Simulation summary

| compound | symmetry | system | method | remark | surface energy [J/m2] |
|---|---|---|---|---|---|
| (100)-oriented Au2 Bi1 Sn1 surface | Pmmn | 11.0 Å thick film | PET-OMAD-S (machine-learned potential) | - | 0.69 |
| (010)-oriented H1 K1 O1 surface | P21/c | 5.9 Å thick film | r2SCAN+rVV10 | - | 0.47 |
| Sc4NiCu3 | P4/mmm | (110) surface, 9.0 Å film | GGA-PBEsol | - | 1.41 |
| (10-10)-oriented ruthenium monoboride surface | P63/mmc | 9.8 Å thick film | GGA-PBEsol | - | 2.41 |
| (100)-oriented Al1 Ti5 Zn2 surface | I4/mmm | 7.9 Å thick film | r²SCAN | - | 1.88 |
| (101)-oriented Cu2 La2 Mg1 surface | P4/mbm | 7.0 Å thick film | HSE | doubtful: it includes the strain energy of another functional's geometry | 0.97 |
| (100)-oriented Co1 Mo1 P1 surface | Pnma | 11.5 Å thick film | SevenNet-l3i5 (machine-learned potential) | - | 2.45 |
| Zr3N2 | R3m | (11-20) surface, 4.8 Å film | HSE | doubtful: it includes the strain energy of another functional's geometry | 2.21 |